baddeleyite-type HfO2, substitutional Ir on the Hf site (IrHf), net spin 0 μB at charge +1 and 1 μB at charge 0 by r2SCAN (remark: the spin is unsure; a lower electronic state was found; such values missed their lab check) => Franck–Condon energy EFC in final charge state +1, from the ground-state geometry of initial charge state 0 1.16 eV, Huang–Rhys S of the final charge state +1 after a vertical transition at the geometry of charge state 0 29, ħΩ (charge +1, +1/0 configuration coordinate) 34 meV, Franck–Condon energy EFC in final charge state 0, from the ground-state geometry of initial charge state +1 1.28 eV, Huang–Rhys S of the final charge state 0 after a vertical transition at the geometry of charge state +1 47, ħΩ (charge 0, +1/0 configuration coordinate) 23 meV
wurtzite GaN, substitutional B on the Ga site (BGa), net spin 1 μB at charge +1 and 0 μB at charge 0 by HISS (remark: from an extrapolated curve; such values missed their lab check) => Franck–Condon energy EFC in final charge state +1, from the ground-state geometry of initial charge state 0 1.90 eV, Huang–Rhys S of the final charge state +1 after a vertical transition at the geometry of charge state 0 46
α-quartz SiO2 (P3221), vacancy of O next to a vacancy of Si, net spin 0 μB at charge +2 and 1 μB at charge +1, in a metastable form at charge +2 by HSE06 (remark: a lower electronic state was found; it has rearranged away from the named sites; one charge is never the lowest (negative U); an unsure charge correction; such values missed their lab check) => Franck–Condon energy EFC in final charge state +1, from the ground-state geometry of initial charge state +2 4.06 eV
β-Si3N4, C interstitial defect (C_i), net spin 1 μB at charge +1 and 2 μB at charge 0, in a metastable form at charge +1 by HISS (remark: such values missed their lab check) => Franck–Condon energy EFC in final charge state 0, from the ground-state geometry of initial charge state +1 2.79 eV
InGaZnO4 (P2/m), Hg on Ga's site, with its cations ordered, net spin 1 μB at charge 0 and 0 μB at charge -1 by r2SCAN (remark: from an extrapolated curve; such values missed their lab check) => Franck–Condon energy EFC in final charge state 0, from the ground-state geometry of initial charge state -1 0.57 eV, Huang–Rhys S of the final charge state 0 after a vertical transition at the geometry of charge state -1 14
4H-SiC, Fe interstitial defect (Fe_i), net spin 2 μB at charge 0 and 1 μB at charge -1 by HSE06 (remark: such values missed their lab check) => Franck–Condon energy EFC in final charge state 0, from the ground-state geometry of initial charge state -1 0.43 eV, Huang–Rhys S of the final charge state 0 after a vertical transition at the geometry of charge state -1 9.6, ħΩ (charge 0, 0/-1 configuration coordinate) 38 meV, Franck–Condon energy EFC in final charge state -1, from the ground-state geometry of initial charge state 0 0.45 eV, Huang–Rhys S of the final charge state -1 after a vertical transition at the geometry of charge state 0 10, ħΩ (charge -1, 0/-1 configuration coordinate) 38 meV
corundum (Al2O3), substitutional Sb on the Al site (SbAl), net spin 0 μB at charge 0 and 1 μB at charge -1 by r2SCAN (remark: such values missed their lab check) => Franck–Condon energy EFC in final charge state 0, from the ground-state geometry of initial charge state -1 1.69 eV, Huang–Rhys S of the final charge state 0 after a vertical transition at the geometry of charge state -1 47, ħΩ (charge 0, 0/-1 configuration coordinate) 30 meV, ħΩ (charge -1, 0/-1 configuration coordinate) 27 meV, emission FWHM at 0 K for hole capture in charge state -1 0.62 eV
c-Si, H–Ag defect pair (H_i–Ag_Si), net spin 2 μB at charge 0 and 1 μB at charge -1 by HSE06 (remark: the spin is unsure; such values missed their lab check) => Franck–Condon energy EFC in final charge state 0, from the ground-state geometry of initial charge state -1 0.16 eV, Huang–Rhys S of the final charge state 0 after a vertical transition at the geometry of charge state -1 12, ħΩ (charge 0, 0/-1 configuration coordinate) 13 meV, Franck–Condon energy EFC in final charge state -1, from the ground-state geometry of initial charge state 0 0.13 eV, Huang–Rhys S of the final charge state -1 after a vertical transition at the geometry of charge state 0 12, ħΩ (charge -1, 0/-1 configuration coordinate) 11 meV
wurtzite AlN (P63mc), Ru on Al's site, net spin 1 μB at charge 0 and 2 μB at charge -1 by r2SCAN (remark: the spin is unsure; such values missed their lab check) => Franck–Condon energy EFC in final charge state 0, from the ground-state geometry of initial charge state -1 0.66 eV, Huang–Rhys S of the final charge state 0 after a vertical transition at the geometry of charge state -1 8.6, ħΩ (charge 0, 0/-1 configuration coordinate) 67 meV, Franck–Condon energy EFC in final charge state -1, from the ground-state geometry of initial charge state 0 0.67 eV, Huang–Rhys S of the final charge state -1 after a vertical transition at the geometry of charge state 0 9.0, ħΩ (charge -1, 0/-1 configuration coordinate) 65 meV
m-ZrO2, substitutional Si on the Zr site (SiZr), net spin 1 μB at charge +1 and 0 μB at charge 0, in a metastable form at charge 0 by r2SCAN (remark: it has rearranged away from the named sites; from an extrapolated curve; such values missed their lab check) => Franck–Condon energy EFC in final charge state +1, from the ground-state geometry of initial charge state 0 1.03 eV, Huang–Rhys S of the final charge state +1 after a vertical transition at the geometry of charge state 0 27
c-In2O3, substitutional Be on the In site (BeIn), on the In site with 6 O neighbours at a mean 2.19 Å, net spin 1 μB at charge 0 and 0 μB at charge -1 by r2SCAN (remark: the same atoms are lower as another defect; from an extrapolated curve; such values missed their lab check) => Franck–Condon energy EFC in final charge state 0, from the ground-state geometry of initial charge state -1 0.46 eV, Huang–Rhys S of the final charge state 0 after a vertical transition at the geometry of charge state -1 13
zinc-blende SiGe (F-43m), interstitial H, an ordered alloy, net spin 1 μB at charge 0 and 0 μB at charge -1 by HISS (remark: one charge is never the lowest (negative U); such values missed their lab check) => Franck–Condon energy EFC in final charge state 0, from the ground-state geometry of initial charge state -1 0.15 eV, Huang–Rhys S of the final charge state 0 after a vertical transition at the geometry of charge state -1 10, ħΩ (charge 0, 0/-1 configuration coordinate) 15 meV, Franck–Condon energy EFC in final charge state -1, from the ground-state geometry of initial charge state 0 0.29 eV, Huang–Rhys S of the final charge state -1 after a vertical transition at the geometry of charge state 0 13, ħΩ (charge -1, 0/-1 configuration coordinate) 23 meV
monoclinic Ga2O3, substitutional Cr on the Ga site (CrGa), on the Ga site with 4 O neighbours at a mean 1.84 Å, net spin 0 μB at charge +3 and 1 μB at charge +2 by r2SCAN (remark: a lower electronic state was found; one charge would lose its carrier to a band; such values missed their lab check) => Franck–Condon energy EFC in final charge state +3, from the ground-state geometry of initial charge state +2 0.89 eV, Huang–Rhys S of the final charge state +3 after a vertical transition at the geometry of charge state +2 20, ħΩ (charge +3, +3/+2 configuration coordinate) 37 meV, Franck–Condon energy EFC in final charge state +2, from the ground-state geometry of initial charge state +3 1.02 eV, Huang–Rhys S of the final charge state +2 after a vertical transition at the geometry of charge state +3 22, ħΩ (charge +2, +3/+2 configuration coordinate) 39 meV